{"compound": "SiSe2", "space_group": "P21/c", "system": "Cl substituting for Se (site 3 of 4), 1 in 32", "method": "LDA", "net μ_spin per cell [Bohr magnetons]": 1, "largest on-site spin moment [Bohr magnetons]": 0.539}
{"compound": "Br2 Se2 Zr1", "space_group": "P-1", "system": "point defect Brᵢ×, 30-atom simulation cell", "method": "optB88-vdW", "net μ_spin per cell [Bohr magnetons]": 1, "largest on-site spin moment [Bohr magnetons]": 0.286}